Calculated properties

When TiSiC2 (11-20) (space group P3m1) (9.7 Å thick film) is calculated with PBEsol, the ionisation energy is 4.32 eV. We ran r²SCAN on CdSnAsSb (010) (space group Cc) (13.4 Å thick film) and found that its ionisation energy is 4.97 eV. When a (11-20)-oriented film of InAl2NAs2 (with a thickness of about 8 Å, orientation given in the ordered crystal's own axes) is calculated with HSE06 (remark: doubtful: the k-points may have missed a band edge, or a crossing of bands), the ionisation energy is 5.76 eV. We ran r²SCAN on Ge2SeTe (010) (space group Cm) (6.1 Å thick film) and found that its ionisation energy is 5.22 eV. We ran N12 on SrCaTe4 (100) (space group P4/nbm) (10.3 Å thick film) and found that its ionisation energy is 4.49 eV. We ran HISS on a two-dimensional crystal of ThOPo (space group P4/nmm) (layer count 1) and found that its ionisation energy is 5.80 eV. We ran r²SCAN on a (010) slab of iron(II) pyrophosphate (Fe2P2O7) (space group C2/m) (12.0 Å thick film) and found that its ionisation energy is 3.97 eV. We ran r²SCAN on the (100) surface of SrSnS2 (space group P21/m) (12.6 Å film) and found that its ionisation energy is 4.75 eV. We ran r²SCAN on Ba2VO4 (001) (space group I4/mmm) (19.9 Å thick film) and found that its ionisation energy is 0.97 eV. When a (110)-oriented film of RbK4F5 (~11 Å slab cut parallel to {321} of the cubic parent structure, with Na occupying the outermost K sites) is calculated with PBEsol, the ionisation energy is 5.87 eV. We ran r²SCAN on the (001) surface of AgAs2 (space group P21/c) (15.4 Å film) and found that its ionisation energy is 4.92 eV. When Lu2ZrO5 (001) (space group Cmcm) (10.7 Å thick film) is calculated with r2SCAN+D3(BJ), the ionisation energy is 4.75 eV. When the (001) surface of YCuS2 (space group P212121) (6.2 Å film) is calculated with HISS, the ionisation energy is 6.62 eV. We ran HISS on hollandite-type manganese dioxide (110) (6.9 Å thick film) (remark: not the ground state) and found that its ionisation energy is 9.23 eV. When scheelite-type zirconium germanate (101) (4.4 Å thick film) is calculated with TASK, the ionisation energy is 7.22 eV. We ran PBEsol on the (100) surface of Cu2GeS3 (space group Imm2) (7.5 Å film) and found that its ionisation energy is 5.17 eV.